DFT results

tungsten semicarbide (space group No. 162), substitutional Cr impurity at the W site (CrW); RPBE on r²SCAN geometries; μ(Cr) 1.62 μ_B